Calculated properties

TiNb2Ru6Al3 [Immm] | PBEsol | N(E) within ~0.4 eV of EF 0.493 states/eV per atom | G_VRH 115.8 GPa | Young's modulus E in the Hill approximation 299.7 GPa | polycrystalline Poisson's ratio ν (Hill average) 0.294 | polycrystalline longitudinal sound velocity 6.630 km s⁻¹ | transverse elastic wave velocity in the polycrystal 3.583 km s⁻¹
BaSr2Zn [P4mm], (110) surface, 8.5 Å film | HSE06 | work function 2.57 eV
Ag5Se [P-62m], (10-10) surface, 8.7 Å film | PBEsol (remark: doubtful) | N(E) within ~0.2 eV of EF 0.234 states/eV per atom
intermetallic Fe2RhPd [P4/mmm], Pt at the Pd position, 1 in 8 | HSE06 (remark: doubtful: it includes the strain energy of another functional's geometry) | substitutional energy -0.58 eV
Hf2ZrAl [P4/mmm], neutral Al-on-Zr antisite, 32-atom cell | r2SCAN+SOC | N(E) within ~0.4 eV of EF 0.793 states/eV per atom
Cs2MgBr4 [I4/mmm], (100) surface, 8.0 Å film | r2SCAN | specific surface energy 0.19 J m⁻²
intermetallic TaAu5 [P4/mmm], neutral vacant Ta site, 24-atom cell | HSE06 | N(E) within ~0.4 eV of EF 0.354 states/eV per atom
Rh2O3(II)-type Fe2O3, (1 0 0) facet, 3.4 Å film | HSE06 (remark: doubtful) | calculated band gap 1.05 eV; vs expt.: Fe2O3 (α): band gap = 2.2 eV (n-type)